Compound & Space group & Case & Functional & Absorption onset (α = 1 μm⁻¹) [eV] \\
\hline
Mg$_4$Te$_3$Se & Pmn2$_1$, #31 & gap: G0W0, wavelength: 589, thickness: 30 & r²SCAN with independent particles and G0W0's gap, where absorption reaches 1 per μm & 4.22 \\
orthorhombic CaTiO$_3$ & Pnma, #62 & - & r²SCAN with independent particles and HSE06's gap, where absorption reaches 1 per μm & 3.99 \\